Simulation summary

When Ba4Nb4O11 in P4/mmm, #123 is calculated with r²SCAN, the shear modulus G is 88.7 GPa, the elastic modulus is 225 GPa, the Poisson ratio (ν) is 0.27, the density ρ is 6.61 g/cc, the bulk modulus −V(∂P/∂V) is 158 GPa and the universal anisotropic index is 0.24.
When ordered Hf0.5Zr0.5O2 in P21/c, #14 is calculated with r²SCAN, the shear modulus G is 104 GPa, the elastic modulus is 269 GPa, the Poisson ratio (ν) is 0.30, the density ρ is 7.27 g/cc, the bulk modulus −V(∂P/∂V) is 216 GPa and the universal anisotropic index is 1.7.
We ran r²SCAN on Al3AuBa in Cmcm, #63 and found that its shear modulus G is 36.2 GPa, its elastic modulus is 91.6 GPa, its Poisson ratio (ν) is 0.27, its density ρ is 6.03 g/cc, its bulk modulus −V(∂P/∂V) is 65.1 GPa and its universal anisotropic index is 0.94.
When PtSSe in R-3m, #166 is calculated with r2SCAN+rVV10, the shear modulus G is 24.1 GPa, the elastic modulus is 61.1 GPa, the Poisson ratio (ν) is 0.27, the density ρ is 8.10 g/cc, the bulk modulus −V(∂P/∂V) is 27.0 GPa and the universal anisotropic index is 6.2.
We ran r²SCAN on BiCa4OP in I4mm, #107 and found that its shear modulus G is 38.3 GPa, its elastic modulus is 92.5 GPa, its Poisson ratio (ν) is 0.21, its density ρ is 4.05 g/cc, its bulk modulus −V(∂P/∂V) is 52.6 GPa and its universal anisotropic index is 0.05.
When C2FeSc2 in C2/m, #12 is calculated with r²SCAN, the shear modulus G is 72.8 GPa, the elastic modulus is 182 GPa, the Poisson ratio (ν) is 0.25, the density ρ is 4.21 g/cc, the bulk modulus −V(∂P/∂V) is 121 GPa and the universal anisotropic index is 0.71.
We ran r²SCAN on BaLa2O5Pt in P4/mbm, #127 and found that its shear modulus G is 50.3 GPa, its elastic modulus is 133 GPa, its Poisson ratio (ν) is 0.32, its density ρ is 8.08 g/cc, its bulk modulus −V(∂P/∂V) is 125 GPa and its universal anisotropic index is 0.22.
When Nb2O11P2Sr in R-3m, #166 is calculated with r²SCAN, the shear modulus G is 55.9 GPa, the elastic modulus is 140 GPa, the Poisson ratio (ν) is 0.25, the density ρ is 3.81 g/cc, the bulk modulus −V(∂P/∂V) is 87.4 GPa and the universal anisotropic index is 0.90.